Task: estimate the scalar-relativistic CCSD(T) result for an isolated pair of neutral Ta and Tl atoms (lowest electronic state found, relative to the separate atoms) (remark: not checked against measurements).
Answer: E_int at R = 0.9 Å 537.3 eV, E_int at R = 1 Å 333.1 eV and E_int at R = 1.1 Å 212.2 eV

Task: estimate the scalar-relativistic r2SCAN result for an isolated neutral Ca–Ga atom pair (lowest electronic state found, relative to the separate atoms) (remark: not checked against measurements).
Answer: E_int at R = 1.8 Å 4.590 eV, E_int at R = 2 Å 1.808 eV, E_int at R = 2.2 Å 0.314 eV, E_int at R = 2.4 Å -0.412 eV and E_int at R = 2.6 Å -0.677 eV

Q: What does scalar-relativistic CCSD(T) give for an isolated pair of neutral C and Br atoms (lowest electronic state found, relative to the separate atoms) (remark: not checked against measurements)?
A: The E_int at R = 0.125 Å is 9936.8 eV, the E_int at R = 0.15 Å is 7158.0 eV, the E_int at R = 0.2 Å is 4099.3 eV, the E_int at R = 0.25 Å is 2613.1 eV, the E_int at R = 0.3 Å is 1792.6 eV and the E_int at R = 0.35 Å is 1246.4 eV.

Q: What does scalar-relativistic PBE0 give for an isolated pair of neutral P and Re atoms (lowest electronic state found, relative to the separate atoms) (remark: not checked against measurements)?
A: The E_int at R = 0.25 Å is 10420.9 eV, the E_int at R = 0.3 Å is 6641.9 eV, the E_int at R = 0.35 Å is 4448.2 eV, the E_int at R = 0.4 Å is 3089.6 eV, the E_int at R = 0.45 Å is 2187.7 eV and the E_int at R = 0.5 Å is 1573.0 eV.

Q: What does scalar-relativistic LDA give for an isolated system of two neutral titanium atoms (lowest electronic state found, relative to the separate atoms) (remark: not checked against measurements)?
A: The E_int at R = 1.1 Å is 34.37 eV, the E_int at R = 1.2 Å is 18.52 eV, the E_int at R = 1.3 Å is 8.470 eV, the E_int at R = 1.4 Å is 2.323 eV, the E_int at R = 1.5 Å is -1.196 eV and the E_int at R = 1.6 Å is -3.051 eV.

Q: What does scalar-relativistic r2SCAN give for an isolated neutral Co–Zr atom pair (lowest electronic state found, relative to the separate atoms) (remark: not checked against measurements; r2SCAN's free Co atom has a configuration that isn't the lowest in CCSD(T); r2SCAN's free Zr atom has a configuration that isn't the lowest in CCSD(T))?
A: The E_int at R = 1.5 Å is 2.650 eV, the E_int at R = 1.6 Å is -0.259 eV and the E_int at R = 1.8 Å is -2.475 eV.

Q: What does scalar-relativistic MP2 give for an isolated neutral Ru–Hg atom pair (lowest electronic state found, relative to the separate atoms) (remark: not checked against measurements)?
A: The E_int at R = 1.5 Å is 33.05 eV, the E_int at R = 1.6 Å is 21.82 eV, the E_int at R = 1.8 Å is 9.151 eV, the E_int at R = 2 Å is 3.301 eV, the E_int at R = 2.2 Å is 0.945 eV and the E_int at R = 2.4 Å is 0.166 eV.

Q: What does scalar-relativistic r2SCAN give for an isolated pair of neutral Ag and Te atoms (lowest electronic state found, relative to the separate atoms) (remark: not checked against measurements)?
A: The E_int at R = 0.8 Å is 682.7 eV, the E_int at R = 0.9 Å is 433.4 eV, the E_int at R = 1 Å is 278.1 eV, the E_int at R = 1.1 Å is 177.3 eV, the E_int at R = 1.2 Å is 112.9 eV and the E_int at R = 1.3 Å is 72.17 eV.

Task: estimate the scalar-relativistic CCSD(T) result for an isolated neutral Cl–Lu atom pair (lowest electronic state found, relative to the separate atoms) (remark: not checked against measurements).
Answer: E_int at R = 2 Å -4.192 eV

Task: estimate the scalar-relativistic ωB97M-V result for an isolated neutral K–Hf atom pair (lowest electronic state found, relative to the separate atoms) (remark: not checked against measurements; lacks spin-orbit coupling, which matters here).
Answer: E_int at R = 1.6 Å 15.09 eV, E_int at R = 1.8 Å 7.470 eV, E_int at R = 2 Å 3.834 eV, E_int at R = 2.2 Å 2.067 eV, E_int at R = 2.4 Å 1.137 eV and E_int at R = 2.6 Å 0.603 eV

Q: What does scalar-relativistic PBE0 give for an isolated pair of neutral Y and Pb atoms (lowest electronic state found, relative to the separate atoms) (remark: not checked against measurements; lacks spin-orbit coupling, which matters here)?
A: The E_int at R = 1.1 Å is 188.2 eV, the E_int at R = 1.2 Å is 126.2 eV, the E_int at R = 1.3 Å is 85.91 eV, the E_int at R = 1.4 Å is 58.97 eV, the E_int at R = 1.5 Å is 40.43 eV and the E_int at R = 1.6 Å is 27.46 eV.

Task: estimate the scalar-relativistic ωB97M-V result for an isolated pair of neutral O and S atoms (lowest electronic state found, relative to the separate atoms) (remark: not checked against measurements).
Answer: E_int at R = 0.35 Å 864.8 eV, E_int at R = 0.4 Å 615.4 eV, E_int at R = 0.45 Å 453.4 eV, E_int at R = 0.5 Å 344.8 eV, E_int at R = 0.6 Å 213.3 eV and E_int at R = 0.7 Å 123.8 eV

Task: estimate the scalar-relativistic CCSD(T) result for an isolated neutral N–Sr atom pair (lowest electronic state found, relative to the separate atoms) (remark: not checked against measurements).
Answer: E_int at R = 1.1 Å 25.64 eV, E_int at R = 1.2 Å 15.39 eV, E_int at R = 1.3 Å 9.256 eV, E_int at R = 1.4 Å 5.463 eV, E_int at R = 1.5 Å 3.010 eV and E_int at R = 1.6 Å 1.375 eV

Q: What does scalar-relativistic MP2 give for an isolated pair of neutral Zr and Ru atoms (lowest electronic state found, relative to the separate atoms) (remark: not checked against measurements)?
A: The E_int at R = 0.3 Å is 10518.9 eV, the E_int at R = 0.5 Å is 2558.2 eV, the E_int at R = 0.6 Å is 1438.9 eV, the E_int at R = 0.7 Å is 859.3 eV, the E_int at R = 0.9 Å is 301.9 eV and the E_int at R = 1 Å is 176.4 eV.

Task: estimate the scalar-relativistic CCSD(T) result for an isolated neutral W–Tl atom pair (lowest electronic state found, relative to the separate atoms) (remark: not checked against measurements; lacks spin-orbit coupling, which matters here).
Answer: E_int at R = 1.2 Å 140.8 eV, E_int at R = 1.3 Å 93.57 eV, E_int at R = 1.6 Å 27.68 eV, E_int at R = 1.8 Å 11.88 eV, E_int at R = 2.2 Å 0.800 eV and E_int at R = 2.4 Å -0.992 eV

Task: estimate the scalar-relativistic MP2 result for an isolated neutral Fe–Pd atom pair (lowest electronic state found, relative to the separate atoms) (remark: not checked against measurements).
Answer: E_int at R = 0.7 Å 553.6 eV, E_int at R = 0.8 Å 316.4 eV, E_int at R = 0.9 Å 188.1 eV, E_int at R = 1 Å 114.2 eV, E_int at R = 1.1 Å 69.48 eV and E_int at R = 1.3 Å 25.61 eV

Task: estimate the scalar-relativistic r2SCAN result for an isolated pair of neutral C and Ir atoms (lowest electronic state found, relative to the separate atoms) (remark: not checked against measurements; lacks spin-orbit coupling, which matters here).
Answer: E_int at R = 0.8 Å 122.7 eV, E_int at R = 0.9 Å 67.04 eV, E_int at R = 1 Å 35.09 eV, E_int at R = 1.1 Å 16.41 eV, E_int at R = 1.2 Å 5.381 eV and E_int at R = 1.3 Å -1.039 eV

Task: estimate the scalar-relativistic r2SCAN result for an isolated neutral Fe–Re atom pair (lowest electronic state found, relative to the separate atoms) (remark: not checked against measurements; lacks spin-orbit coupling, which matters here).
Answer: E_int at R = 1.6 Å 2.134 eV, E_int at R = 1.8 Å -0.400 eV and E_int at R = 2 Å -1.309 eV

Task: estimate the scalar-relativistic MP2 result for an isolated system of two neutral rhenium atoms (lowest electronic state found, relative to the separate atoms) (remark: not checked against measurements; lacks spin-orbit coupling, which matters here).
Answer: E_int at R = 1.3 Å 57.11 eV and E_int at R = 1.4 Å 31.45 eV

Q: What does scalar-relativistic CCSD(T) give for an isolated neutral Cr–Co atom pair (lowest electronic state found, relative to the separate atoms) (remark: not checked against measurements)?
A: The E_int at R = 1.2 Å is 17.87 eV, the E_int at R = 1.3 Å is 9.969 eV and the E_int at R = 1.4 Å is 5.571 eV.

Q: What does scalar-relativistic CCSD(T) give for an isolated pair of neutral Ni and Rh atoms (lowest electronic state found, relative to the separate atoms) (remark: not checked against measurements)?
A: The E_int at R = 1.3 Å is 25.38 eV, the E_int at R = 1.4 Å is 14.61 eV, the E_int at R = 1.5 Å is 7.892 eV, the E_int at R = 1.6 Å is 3.502 eV and the E_int at R = 2 Å is -1.562 eV.

Task: estimate the scalar-relativistic Hartree-Fock result for an isolated neutral Br–I atom pair (lowest electronic state found, relative to the separate atoms) (remark: not checked against measurements).
Answer: E_int at R = 0.7 Å 936.8 eV, E_int at R = 0.8 Å 571.5 eV, E_int at R = 0.9 Å 357.4 eV, E_int at R = 1 Å 232.7 eV, E_int at R = 1.1 Å 156.4 eV and E_int at R = 1.2 Å 106.9 eV

Task: estimate the scalar-relativistic ωB97M-V result for an isolated neutral Be–Ti atom pair (lowest electronic state found, relative to the separate atoms) (remark: not checked against measurements).
Answer: E_int at R = 1.3 Å 5.906 eV, E_int at R = 1.4 Å 4.421 eV, E_int at R = 1.5 Å 3.397 eV, E_int at R = 1.6 Å 2.588 eV, E_int at R = 1.8 Å 1.184 eV and E_int at R = 2 Å 0.594 eV

Q: What does scalar-relativistic Hartree-Fock give for an isolated neutral Li–Mg atom pair (lowest electronic state found, relative to the separate atoms) (remark: not checked against measurements)?
A: The E_int at R = 1.2 Å is 9.340 eV, the E_int at R = 1.3 Å is 7.409 eV, the E_int at R = 1.4 Å is 5.968 eV, the E_int at R = 1.5 Å is 4.838 eV, the E_int at R = 1.6 Å is 3.928 eV and the E_int at R = 1.8 Å is 2.587 eV.